- amorphous Ga-Zn-O with Ga:Zn = 5:1, O atom (bonded to 3 Ga; 3.52 Å from the defect) at an O vacancy holding one H (charge -1; as H on metal; the missing O was bonded to 3 Ga; nearest metals Ga at 1.6 Å, Ga at 1.7 Å, Ga at 2.2 Å, Ga at 3.2 Å and Ga at 3.3 Å): LAK on r2SCAN geometries (remark: such values missed their lab check; a learned potential made the glass; metals trap two of the electrons) ¹⁷O quadrupolar coupling constant C_Q 5.77 MHz